Simulation summary

[r2SCAN, harmonic] CdTi3C2 MAX phase, element: Cd, at: M: RMS displacement of Cd along one axis at 0 K (r2SCAN) = 0.0408 Å, RMS displacement of Cd along one axis at 298 K (r2SCAN) = 0.092 Å